Simulation summary

We ran RPA+ on HSE06's orbitals on Sn hopping between interstitial positions in ZnO (4+ charge state) (remark: r2SCAN's barrier changed by +0.32 eV from the smaller supercell to the larger, so it may not be converged in the cell's size; In r2SCAN another form that isn't compact lies up to 0.3 eV below the one that the barrier counts from; this method missed its lab check) and found that its migration barrier in the (0 0 1) plane is 1.84 eV.

We ran r2SCAN on a learned potential's paths on N migration by the vacancy mechanism in HfTi3N4 [Pm-3m] (path: the easiest) and found that its activation energy for migration is 2.93 eV.

When Cl diffusion via vacancies in TlHg5Cl11 [C2/m] (ion charge: -1, path: the easiest) is calculated with HSE06 on a learned potential's paths, the activation energy for migration is 0.80 eV.

We ran r2SCAN on La migration by the interstitial mechanism in SiC [P63mc] (4H, charge +3) and found that its migration barrier in the (0 0 1) plane is 2.70 eV and its three-dimensional diffusion barrier (upper limit) is 3.84 eV.

When Li hopping between interstitial positions in diamond-cubic C [Fd-3m] (1+ charge state) is calculated with r2SCAN, the E_mig for 3D diffusion is 1.90 eV.

When O hopping between interstitial positions in CdTe (2- charge state) is calculated with r2SCAN (remark: The lowest form's or the saddle's largest moves, in the smaller cell and then in HSE06, add up to over 0.8 Å, so HSE06's value is less sure), the E_mig for 3D diffusion is 1.50 eV.

We ran CCSD(T) embedded in RPA+ on V_In-mediated Ga_In diffusion in InP (3- charge state) (remark: The region's orbitals weren't clearly set apart from the rest in both structures, so the two regions may not be alike; this method missed its lab check) and found that its barrier to long-range migration in 3D is 2.24 eV.

We ran r2SCAN on V_S-mediated Cl_S diffusion in bulk 2H-WS2 (1+ charge state) (remark: At the highest saddle the closed shell isn't the lowest electronic state; this method missed its lab check) and found that its migration energy (at least along the [1 0 0] direction) is 3.24 eV.

When Ni hopping between interstitial positions in rhombohedral LaAlO3 (2+ charge state) is calculated with r2SCAN (remark: At the highest saddle the closed shell isn't the lowest electronic state; If the spin changes on the way, to 2 unpaired electrons, the barrier in r2SCAN could be as low as 2.36 eV; If the spin changes on the way, to 2 unpaired electrons, the barrier in HSE06 could be as low as 2.08 eV; this method missed its lab check), the energy barrier to migration along [1 2 -1] is 3.05 eV.

We ran HSE06 on Cl hopping between interstitial positions in bixbyite Sc2O3 (1- charge state) (remark: In r2SCAN a form with the displaced host atom further from the guest, or the host further rearranged, lies up to 0.6 eV below the lowest compact form; this method missed its lab check) and found that its barrier to long-range migration in 3D is 1.81 eV.

We ran HSE06 on N hopping between interstitial positions in garnet Y3Al5O12 [Ia-3d] (1- charge state) and found that its migration energy (Em) parallel to [1 1 -1] is 1.08 eV.

When O diffusion via vacancies in double perovskite Sr2AlNbO6 (ion charge: -2, path: the easiest) is calculated with r2SCAN on a learned potential's paths, the activation energy for migration is 0.83 eV.

When V_O-mediated S_O diffusion in monoclinic ZrO2 (2+ charge state) is calculated with RPA+ on r2SCAN's orbitals (remark: this method missed its lab check), the migration barrier in the (1 0 0) plane is 2.40 eV.

We ran HSE06 on O hopping between interstitial positions in orthorhombic YF3 [Pnma] (2- charge state) and found that its migration barrier in the (1 0 0) plane is 0.99 eV.

When Na hopping between interstitial positions in bulk 2H-MoS2 (1+ charge state) is calculated with r2SCAN (remark: r2SCAN's barrier changed by -0.16 eV from the smaller supercell to the larger, so it may not be converged in the cell's size; this method missed its lab check), the migration barrier in the (0 0 1) plane is 1.18 eV.

We ran r2SCAN on C hopping between interstitial positions in rutile SnO2 (4+ charge state) (remark: this method missed its lab check) and found that its energy barrier to migration along [0 0 1] is 1.00 eV.

When Mg migration by the interstitial mechanism in WSe2 [P63/mmc] (bulk 2H, charge +2) is calculated with HSE06, the migration barrier in the (0 0 1) plane is 0.94 eV.

When Mn hopping between interstitial positions in GaSb (1+ charge state, unpaired electrons: 4) is calculated with r2SCAN, the E_mig for 3D diffusion is 0.19 eV.

When Na hopping between interstitial positions in zincblende BN (1+ charge state) is calculated with RPA+ on r2SCAN's orbitals (remark: this method missed its lab check), the barrier to long-range migration in 3D is 2.06 eV.

We ran HSE06 on H hopping between interstitial positions in α-quartz SiO2 [P3221] (1+ charge state) and found that its migration energy (Em) parallel to [0 0 1] is 0.31 eV.

We ran RPA+ on HSE06's orbitals on V_O-mediated Cl_O diffusion in corundum Al2O3 (1+ charge state) (remark: At the highest saddle the closed shell isn't the lowest electronic state; this method missed its lab check) and found that its migration barrier in the (0 0 1) plane is 5.15 eV.

When F hopping between interstitial positions in ordered zincblende InGaAs2 (1- charge state) is calculated with RPA+ on r2SCAN's orbitals (remark: The lowest form's or the saddle's largest moves, in the smaller cell and then in HSE06, add up to over 0.8 Å, so HSE06's value is less sure; not checked against measurements), the migration barrier in the (0 0 1) plane is 0.69 eV.

We ran HSE06 on V migration by the interstitial mechanism in AlN [P63mc] (wurtzite, charge +2, unpaired electrons: 3) (remark: r2SCAN's barrier changed by +0.47 eV from the smaller supercell to the larger, so it may not be converged in the cell's size) and found that its migration barrier in the (0 0 1) plane is 2.60 eV.

When P hopping between interstitial positions in GaN (1- charge state) is calculated with RPA+ on r2SCAN's orbitals (remark: In r2SCAN a form with the displaced host atom further from the guest, or the host further rearranged, lies up to 0.5 eV below the lowest compact form; this method missed its lab check), the migration barrier in the (0 0 1) plane is 1.25 eV.

When Be migration by the interstitial mechanism in ZnSe (zinc-blende, charge +2) is calculated with RPA+ on r2SCAN's orbitals (remark: this method missed its lab check), the barrier to long-range migration in 3D is 1.12 eV.

When V_Zn-mediated Al_Zn diffusion in ZnTe (1- charge state) is calculated with r2SCAN, the E_mig for 3D diffusion is 1.51 eV and the peak energy of the highest guest-atom jump is 1.51 eV.

When Cu hopping between interstitial positions in GaP (1+ charge state) is calculated with HSE06, the barrier to long-range migration in 3D is 0.44 eV.

When O migration by the vacancy mechanism in beta-V2O5 [P21/m] (charge: -2, path: the easiest) is calculated with r2SCAN+rVV10 on a learned potential's paths, the activation energy for migration is 0.92 eV.

When F diffusion via vacancies in Ba5Sb3F [I4/mcm] (ion charge: -1, path: the easiest) is calculated with r2SCAN+rVV10 on a learned potential's paths, the activation energy for migration is 2.11 eV.

When Re migration by the vacancy mechanism in TaC [Fm-3m] (rock-salt, on Ta's site, paired with a vacancy of Ta) is calculated with r2SCAN (remark: The lowest form has the vacancy as far from the guest as the definition allows, so they may repel, and be kept together only by the definition), the E_mig for 3D diffusion is 4.69 eV and the peak energy of the highest guest-atom jump is 3.92 eV.

When Ni migration by the interstitial mechanism in Ni3InAl2 [P4/mmm] (path: the easiest) is calculated with r2SCAN on a learned potential's paths, the activation energy for migration is 0.22 eV.

When Se hopping between interstitial positions in MgZnSe2 [P-4m2] (path: the easiest) is calculated with r2SCAN+rVV10 on a learned potential's paths, the activation energy for migration is 0.39 eV.